A C atom (bonded to 2 H and C, and to Hf of the surface) of intact adsorbed C2H4 on HfO2(001) (monoclinic, fluorinated, bridging F: 7.6 nm⁻²) (coverage 0.95 × 10¹⁴ cm⁻²) was studied in HSE06 ΔSCF on r2SCAN+rVV10 geometries (remark: its lab check passed, but had no case like this; one of several forms of this termination; the surface is metastable, as it has a lower form), where its core-level C 1s binding energy (from the vacuum level of the adsorbate-free surface, calibrated to one measured line) equals 290.63 eV.

Within optB88-vdW//rev-vdW-DF2, the reaction AlH3(N(CH3)3)* → AlH3* + N(CH3)3* on Rh(111) precovered with 9.9 F per nm² (slab cell with a surface area of 1.01 nm²) (remark: the same calculation in rev-vdW-DF2 missed its lab check on clean surfaces' barriers; an adsorbed state may be short-lived; it may split as it lands) is found to have an activation barrier from the adsorbed reactant of 2.27 eV.

Within HSE06 hybrid DFT, the (Cu_i + Ga_Al) complex in α-aluminium oxide (charge +2, spin 1/2, about C1 symmetry, nucleus: Ga with 6 O at 1.86 to 2.17 Å, part of the defect, 3.76 Å from the atom with the most spin) is found to have a quadrupole coupling eQVzz/h of ⁶⁹Ga of 15.4 MHz, a field-gradient asymmetry η of 0.55, a net spin on the atom (in its Voronoi cell) of 0.002 electrons, a net p spin on the atom (in its PAW sphere) of 0.001 electrons and a net d spin on the atom (in its PAW sphere) of 0.001 electrons.

Within r2SCAN+rVV10, the band of the rock of CH3 bonded to C (mixed with the skeletal bend at CH bonded to two C and N; skeletal bend at N bonded to two C and two Mo; the 6th highest in wavenumber of 8 such; one mode per cell) at the reacting site after the step SiH3(NiPr2) → SiH3* + NiPr2* on Mo(110) (clean) (1.1 nm² per periodic cell) (remark: the product may have lower forms) is found to have a share of the named motion in the band of 34 %.